Simulation summary

orthorhombic PdScY (No. 62) / r²SCAN / mean Bader basin volume (Y) 18.2 Å³ / mean Bader basin volume (Sc) 13.3 Å³ / mean Bader basin volume (Pd) 37.2 Å³
orthorhombic AlAu2Ba (No. 62) / r²SCAN / mean Bader basin volume (Ba) 26.5 Å³ / mean Bader basin volume (Au) 32.2 Å³ / mean Bader basin volume (Al) 9.0 Å³
La3CuZn (Cmcm) / r²SCAN / mean Bader basin volume (La) 28.6 Å³ / mean Bader basin volume (Cu) 26.5 Å³ / mean Bader basin volume (Zn) 27.3 Å³
rhombohedral AsLa8S4Se3 (No. 166) / r²SCAN+rVV10 / mean Bader basin volume (La) 23.0 Å³ / mean Bader basin volume (As) 34.1 Å³ / mean Bader basin volume (Se) 32.7 Å³ / mean Bader basin volume (S) 28.3 Å³
C15H6BrNO3 (P-1) / r²SCAN+rVV10 / mean Bader basin volume (C) 9.4 Å³ / mean Bader basin volume (H) 5.3 Å³ / mean Bader basin volume (O) 15.5 Å³ / mean Bader basin volume (N) 21.7 Å³ / mean Bader basin volume (Br) 36.0 Å³
monoclinic Se4TeTi (No. 12) / r²SCAN+rVV10 / mean Bader basin volume (Ti) 9.9 Å³ / mean Bader basin volume (Te) 21.1 Å³ / mean Bader basin volume (Se) 30.0 Å³
triclinic C8H32N4O16P4 (No. 2) / r²SCAN+rVV10 / mean Bader basin volume (C) 7.9 Å³ / mean Bader basin volume (H) 4.0 Å³ / mean Bader basin volume (P) 2.9 Å³ / mean Bader basin volume (O) 17.8 Å³ / mean Bader basin volume (N) 10.8 Å³
rhombohedral AgInPdSr (No. 160) / r²SCAN / mean Bader basin volume (Sr) 21.2 Å³ / mean Bader basin volume (Pd) 27.0 Å³ / mean Bader basin volume (Ag) 26.7 Å³ / mean Bader basin volume (In) 25.9 Å³